| formula | space group | system | theory | remark | γ_surf [J/m2] |
|---|---|---|---|---|---|
| ScNi(2 1 1) slab | Pm-3m | spin-restricted | PBEsol | - | 1.65 |
| Y3ZrO6(21-31) slab | R-3 | - | r²SCAN+rVV10 | may be polar | 1.29 |
| MnFeB(1 1 0) slab | Fmmm | - | r²SCAN | - | 2.41 |
| Ca2MnAlO5(1 1 0) slab | Ima2 | - | r²SCAN | - | 1.31 |
| LaPt2Zn9(1 0 1) slab | I41/amd | - | r²SCAN | - | 1.28 |
| silicon tetrafluoride (SiF4) | I-43m | (4 1 1) face | r²SCAN+rVV10 | - | 0.13 |
| Ti4CoBi2 | I4/mcm | (110) surface | r²SCAN | - | 0.76 |
| K4UO5(0 1 -1) slab | P-1 | - | r²SCAN | may be polar | 0.53 |
| orthorhombic lanthanum indate(1 2 1) slab | Pnma | - | r²SCAN+rVV10 | - | 1.37 |
| ZrNbN2(10-13) slab | P63/mmc | - | r²SCAN | - | 1.64 |
| LaNi2SbAs(2 0 1) slab | P4/nmm | spin-restricted | r²SCAN | - | 1.08 |
| TmPt3Ga2(0001) slab | P63/mmc | - | r²SCAN | - | 1.35 |